Simulation summary

With WC, we obtain for a free-standing 2D crystal of TiTe2 (remark: doubtful) a near-Fermi-level density of states (DOS, window half-width ≈ 0.2 eV) of 0.491 states/eV per atom.

Calculations on LiLaZn4Ge4 (space group P4mm) (-1.5% uniaxial strain along [110]) with RPBE yield a near-Fermi-level density of states (DOS, window half-width ≈ 0.2 eV) of 0.183 states/eV per atom.

With r2SCAN+rVV10, we obtain for Al2CoRu (space group P4/mmm, #123) (on the lattice of RuRhAl2) a near-Fermi-level density of states (DOS, window half-width ≈ 0.2 eV) of 0.535 states/eV per atom, a ⟨vF⟩ of 4.271 10⁵ m/s, a spin polarization near EF of -35.07 % and a largest local magnetic moment (spin contribution) of 0.535 μ_B.

With PBE, we obtain for SnMgN2 (space group P-6m2, #187) (remark: doubtful) a near-Fermi-level density of states (DOS, window half-width ≈ 0.2 eV) of 0.034 states/eV per atom.

Calculations on ordered Hf0.5Ti0.5Si2 (space group Amm2, #38) (+2% uniaxial strain along [001]) with PBE yield a near-Fermi-level density of states (DOS, window half-width ≈ 0.2 eV) of 0.220 states/eV per atom.

Calculations on InTe2 (space group P-3m1) with PBEsol yield a near-Fermi-level density of states (DOS, window half-width ≈ 0.2 eV) of 0.579 states/eV per atom.

Calculations on Mo4Ta (space group Fmmm, #69) with PBE yield a near-Fermi-level density of states (DOS, window half-width ≈ 0.2 eV) of 0.544 states/eV per atom.

With PBEsol, we obtain for Mo2HfCN2 (space group P3m1) a near-Fermi-level density of states (DOS, window half-width ≈ 0.2 eV) of 0.469 states/eV per atom.

Calculations on InCaGe (space group P-62m, #189) with PBEsol (remark: doubtful) yield a near-Fermi-level density of states (DOS, window half-width ≈ 0.2 eV) of 0.333 states/eV per atom.

With LDA, we obtain for Zr2CS MAX phase (space group P63/mmc) (at 7.5 GPa) a near-Fermi-level density of states (DOS, window half-width ≈ 0.2 eV) of 0.184 states/eV per atom.

Calculations on ScAuGa (space group P63mc) (-0.8% biaxial strain in the (0001) plane) with PBEsol yield a near-Fermi-level density of states (DOS, window half-width ≈ 0.2 eV) of 0.675 states/eV per atom.

Calculations on Re3C (space group Cmcm) (at 6 GPa) with PBEsol yield a near-Fermi-level density of states (DOS, window half-width ≈ 0.2 eV) of 0.292 states/eV per atom.